reaction MoH2(EtCp)2* + O* → MoH2(cyclo[C(CH2CH2)CHCHCHCH])(EtCp)* + OH* on Mo(110) / RPBE//rev-vdW-DF2 / activation energy relative to the separately adsorbed reactants: 2.55 eV
CH3C(C)C(CH)CH3* + O* → CH3C(C)C(C)CH3* + OH* on Ru(10-11) / RPBE//rev-vdW-DF2 / activation energy relative to the separately adsorbed reactants: 1.40 eV